DFT results

[DFT (r2SCAN)] Au1 Co2 In3 Ni4 [Pm, monoclinic], +1.5% biaxial strain in the (001) plane: density of states within about 0.2 eV of the Fermi level = 0.592 states/eV per atom, spin polarisation near the Fermi level = -24.55 %, largest spin moment on one atom = 2.096 μB